Calculated properties

Mg2Ge (space group Pnma)
functional: r²SCAN
reflectivity at 450 nm: 62 %
reflectivity at 550 nm: 57 %
reflectivity at 633 nm: 56 %
reflectivity at 650 nm: 55 %

Mg4Ag15Al (space group P4/mmm)
functional: r²SCAN
reflectivity at 450 nm: 56 %
reflectivity at 550 nm: 80 %
reflectivity at 633 nm: 95 %
reflectivity at 650 nm: 95 %

IrAl6Si2 (space group P-62m)
functional: r²SCAN
reflectivity at 450 nm: 67 %
reflectivity at 550 nm: 63 %
reflectivity at 633 nm: 59 %
reflectivity at 650 nm: 58 %

Ga6TcGd2 (space group Fm-3m, #225)
functional: r²SCAN
reflectivity at 450 nm: 43 %
reflectivity at 550 nm: 51 %
reflectivity at 633 nm: 46 %
reflectivity at 650 nm: 46 %

Fe3Sb (space group Fm-3m, #225)
functional: r²SCAN
reflectivity at 450 nm: 53 %
reflectivity at 550 nm: 53 %
reflectivity at 633 nm: 60 %
reflectivity at 650 nm: 60 %

PtAgSe4 (space group Imma, #74)
functional: r2SCAN+rVV10
reflectivity at 450 nm: 40 %
reflectivity at 550 nm: 46 %
reflectivity at 633 nm: 44 %
reflectivity at 650 nm: 43 %

IrSrB (space group Cmce, #64)
functional: r²SCAN
reflectivity at 450 nm: 45 %
reflectivity at 550 nm: 45 %
reflectivity at 633 nm: 44 %
reflectivity at 650 nm: 45 %

BaSrSi2 (space group Pmc21)
functional: r²SCAN
reflectivity at 450 nm: 44 %
reflectivity at 550 nm: 32 %
reflectivity at 633 nm: 42 %
reflectivity at 650 nm: 42 %

In12YCa3 (space group P4/mmm, #123)
functional: r²SCAN
reflectivity at 450 nm: 79 %
reflectivity at 550 nm: 81 %
reflectivity at 633 nm: 82 %
reflectivity at 650 nm: 82 %

Sn5Nb (space group Pmma, #51)
functional: r²SCAN
reflectivity at 450 nm: 66 %
reflectivity at 550 nm: 66 %
reflectivity at 633 nm: 66 %
reflectivity at 650 nm: 66 %

Ga3In4Ba (space group P4/mmm, #123)
functional: r²SCAN
reflectivity at 450 nm: 68 %
reflectivity at 550 nm: 64 %
reflectivity at 633 nm: 63 %
reflectivity at 650 nm: 63 %

AuAgPt2 (space group R-3m, #166)
functional: r²SCAN
reflectivity at 450 nm: 56 %
reflectivity at 550 nm: 61 %
reflectivity at 633 nm: 64 %
reflectivity at 650 nm: 65 %

AuPd3Sr4 (space group Pmm2, #25)
functional: r²SCAN
reflectivity at 450 nm: 44 %
reflectivity at 550 nm: 48 %
reflectivity at 633 nm: 49 %
reflectivity at 650 nm: 49 %

ordered LaGe0.5Si1.5 (space group Fmmm, #69)
functional: r²SCAN
reflectivity at 450 nm: 54 %
reflectivity at 550 nm: 61 %
reflectivity at 633 nm: 65 %
reflectivity at 650 nm: 65 %

Ir3Te2Se4 (space group C2/m)
functional: r²SCAN
reflectivity at 450 nm: 50 %
reflectivity at 550 nm: 49 %
reflectivity at 633 nm: 47 %
reflectivity at 650 nm: 47 %

Ba6SbS2Cl3 (space group C2/m)
functional: r2SCAN+rVV10
reflectivity at 450 nm: 14 %
reflectivity at 550 nm: 14 %
reflectivity at 633 nm: 8 %
reflectivity at 650 nm: 7 %

Co (space group P6/mmm)
functional: r²SCAN
reflectivity at 450 nm: 65 %
reflectivity at 550 nm: 68 %
reflectivity at 633 nm: 71 %
reflectivity at 650 nm: 72 %

FeCeGe3 (space group I4mm, #107)
functional: r²SCAN
reflectivity at 450 nm: 50 %
reflectivity at 550 nm: 53 %
reflectivity at 633 nm: 50 %
reflectivity at 650 nm: 50 %

BiBa3O (space group Pm-3m, #221)
functional: r2SCAN+rVV10
reflectivity at 450 nm: 34 %
reflectivity at 550 nm: 26 %
reflectivity at 633 nm: 17 %
reflectivity at 650 nm: 15 %

WHf2Si2 (space group P4/mbm, #127)
functional: r²SCAN
reflectivity at 450 nm: 48 %
reflectivity at 550 nm: 49 %
reflectivity at 633 nm: 51 %
reflectivity at 650 nm: 52 %

CrW4Nb (space group P4/mmm, #123)
functional: r²SCAN
reflectivity at 450 nm: 57 %
reflectivity at 550 nm: 58 %
reflectivity at 633 nm: 58 %
reflectivity at 650 nm: 58 %

In2Mg5Ca (space group Immm, #71)
functional: r²SCAN
reflectivity at 450 nm: 73 %
reflectivity at 550 nm: 75 %
reflectivity at 633 nm: 71 %
reflectivity at 650 nm: 70 %

Rh2MgY3 (space group Ibam, #72)
functional: r²SCAN
reflectivity at 450 nm: 45 %
reflectivity at 550 nm: 51 %
reflectivity at 633 nm: 57 %
reflectivity at 650 nm: 57 %

Sn3Rh4La2Ca (space group P-4m2, #115)
functional: r²SCAN
reflectivity at 450 nm: 51 %
reflectivity at 550 nm: 53 %
reflectivity at 633 nm: 49 %
reflectivity at 650 nm: 48 %